## interstitial H in amorphous In-Ga-Zn oxide (In:Ga:Zn = 1:1:4), 156-atom sample no. 1, Fermi level at the conduction band minimum, against ½H2
DD-PBE0 results
remark: a learned potential made the glass; the activation energy is too high, to judge by measurements
lowest formation energy plus long-range migration barrier (charge +1): 0.70 eV

## an O vacancy in amorphous InGaZnO4, 168-atom sample no. 5, Fermi level at the conduction band minimum, against ½O2
r²SCAN results
remark: a learned potential made the glass; not checked against measurements; corrected for the glass's own relaxation
lowest formation energy plus long-range migration barrier (charge +2): 3.30 eV

## oxygen vacancy in amorphous In–Ga–O (In:Ga = 1:1), simulation cell of 180 atoms, sample ID 3, Fermi level at the conduction band bottom, energies vs. ½O2
HISS results
remark: a learned potential made the glass; not checked against measurements; the highest saddle's energy is only estimated; corrected for the glass's own relaxation
lowest formation energy plus long-range migration barrier (charge +2): 4.56 eV

## interstitial H in amorphous Ga-Zn oxide (Ga:Zn = 2:1), 168-atom sample no. 8, Fermi level at the conduction band minimum, against ½H2
r²SCAN results
remark: a learned potential made the glass; the activation energy is too high, to judge by measurements
lowest formation energy plus long-range migration barrier (charge +1): 0.84 eV

## V_O in amorphous In-Ga-Zn-O (In:Ga:Zn = 1:4:1 at. ratio), mean over samples, E_F = E_CBM, vs. ½O2
DD-PBE0 results
remark: a learned potential made the glass; not checked against measurements
lowest formation energy plus long-range migration barrier (charge +2): 5.38 eV

## H interstitial in amorphous In-Ga-Zn-O (In:Ga:Zn = 1:3:6), mean over samples, E_F = E_CBM, vs. ½H2
HISS results
remark: a learned potential made the glass; the activation energy is too high, to judge by measurements
lowest formation energy plus long-range migration barrier (charge +1): 0.87 eV

## missing oxygen atom in the amorphous Ga2O3 network, simulation cell of 180 atoms, sample ID 1, Fermi level at the conduction band bottom, energies vs. ½O2
DD-PBE0 results
remark: a learned potential made the glass; not checked against measurements; the highest saddle's energy is only estimated
lowest formation energy plus long-range migration barrier (charge +2): 6.82 eV

## V_O in amorphous In-Ga-Zn-O (In:Ga:Zn = 3:1:1 at. ratio), simulation cell of 168 atoms, sample ID 8, Fermi level at the conduction band bottom, energies vs. ½O2
r²SCAN results
remark: a learned potential made the glass; not checked against measurements
lowest formation energy plus long-range migration barrier (charge +2): 2.59 eV

## interstitial H in amorphous In-Ga oxide (In:Ga = 1:2), 180-atom sample no. 8, Fermi level at the conduction band minimum, against ½H2
r²SCAN results
remark: a learned potential made the glass; the activation energy is too high, to judge by measurements
lowest formation energy plus long-range migration barrier (charge +1): 0.47 eV

## an O vacancy in amorphous In-Ga-Zn oxide (In:Ga:Zn = 4:2:3), 168-atom sample no. 1, Fermi level at the conduction band minimum, against ½O2
DD-PBE0 results
remark: a learned potential made the glass; not checked against measurements
lowest formation energy plus long-range migration barrier (charge +2): 4.33 eV

## H interstitial in amorphous In-Ga-Zn-O (In:Ga:Zn = 10:1:1), simulation cell of 177 atoms, sample ID 2, Fermi level at the conduction band bottom, energies vs. ½H2
HSE06 results
remark: a learned potential made the glass; the activation energy is too high, to judge by measurements
lowest formation energy plus long-range migration barrier (charge +1): -0.07 eV

## H interstitial in amorphous In-Ga-Zn-O (In:Ga:Zn = 1:2:1), simulation cell of 171 atoms, sample ID 6, Fermi level at the conduction band bottom, energies vs. ½H2
r²SCAN results
remark: a learned potential made the glass; the activation energy is too high, to judge by measurements
lowest formation energy plus long-range migration barrier (charge +1): 0.31 eV

## V_O in amorphous In-Ga-Zn-O (In:Ga:Zn = 4:1:1 at. ratio), simulation cell of 174 atoms, sample ID 5, Fermi level at the conduction band bottom, energies vs. ½O2
DD-PBE0 results
remark: a learned potential made the glass; not checked against measurements; the highest saddle's energy is only estimated; a lower path may be missing
lowest formation energy plus long-range migration barrier (charge +2): 3.94 eV

## interstitial H in amorphous Ga-Zn oxide (Ga:Zn = 1:5), 150-atom sample no. 4, Fermi level at the conduction band minimum, against ½H2
r²SCAN results
remark: a learned potential made the glass; the activation energy is too high, to judge by measurements
lowest formation energy plus long-range migration barrier (charge +1): 0.07 eV

## H interstitial in an amorphous Ga-Zn mixed oxide (Ga:Zn = 1:2 by moles of metal), simulation cell of 156 atoms, sample ID 5, Fermi level at the conduction band bottom, energies vs. ½H2
HISS results
remark: a learned potential made the glass; the activation energy is too high, to judge by measurements
lowest formation energy plus long-range migration barrier (charge +1): 1.30 eV

## H interstitial in amorphous In-Ga-Zn-O (In:Ga:Zn = 2:1:2), mean over samples, E_F = E_CBM, vs. ½H2
HISS results
remark: a learned potential made the glass; the activation energy is too high, to judge by measurements
lowest formation energy plus long-range migration barrier (charge +1): 0.39 eV

## H interstitial in amorphous In-Ga-Zn-O (In:Ga:Zn = 2:1:1), simulation cell of 171 atoms, sample ID 8, Fermi level at the conduction band bottom, energies vs. ½H2
DD-PBE0 results
remark: a learned potential made the glass; the activation energy is too high, to judge by measurements
lowest formation energy plus long-range migration barrier (charge +1): 0.48 eV

## oxygen vacancy in amorphous Ga–Zn–O (Ga:Zn = 5:1), simulation cell of 174 atoms, sample ID 6, Fermi level at the conduction band bottom, energies vs. ½O2
HSE06 results
remark: a learned potential made the glass; not checked against measurements
lowest formation energy plus long-range migration barrier (charge +2): 5.42 eV

## V_O in amorphous In-Ga-Zn-O (In:Ga:Zn = 5:1:3 at. ratio), simulation cell of 168 atoms, sample ID 6, Fermi level at the conduction band bottom, energies vs. ½O2
HSE06 (relaxed in HSE06) results
remark: a learned potential made the glass; not checked against measurements
lowest formation energy plus long-range migration barrier (charge +2): 2.67 eV

## H interstitial in amorphous In-Ga-Zn-O (In:Ga:Zn = 2:1:3), simulation cell of 162 atoms, sample ID 1, Fermi level at the conduction band bottom, energies vs. ½H2
DD-PBE0 results
remark: a learned potential made the glass; the activation energy is too high, to judge by measurements
lowest formation energy plus long-range migration barrier (charge +1): 0.45 eV

## an O vacancy in amorphous In-Ga-Zn oxide (In:Ga:Zn = 2:3:1), 174-atom sample no. 3, Fermi level at the conduction band minimum, against ½O2
DD-PBE0 results
remark: a learned potential made the glass; not checked against measurements
lowest formation energy plus long-range migration barrier (charge +2): 4.62 eV